First-principles data

## Mg3Ti2O7 (space group Cmc21), holes
r²SCAN + SOC results
Seebeck coefficient at 300 K (doping 1e+18 per cm³): 636 μV/K
Seebeck coefficient at 300 K (doping 1e+19 per cm³): 438 μV/K
Seebeck coefficient at 300 K (doping 1e+20 per cm³): 245 μV/K
Seebeck coefficient at 300 K (doping 1e+21 per cm³): 82 μV/K

## LTO Nd2NiO4
r²SCAN+U and HSE06 results
highest polar longitudinal frequency: 706 cm-1

## In2HfSe3 (space group P21/m)
r²SCAN+rVV10 results
mean phonon frequency (In): 58 cm-1
mean phonon frequency (Hf): 103 cm-1
mean phonon frequency (Se): 138 cm-1

## InSe3 (space group P1)
r²SCAN and r²SCAN+rVV10 results
largest Pockels coefficient: 9.59 pm/V
largest n3r: 213 pm/V
largest n3r over the permittivity along the field: 22.7 pm/V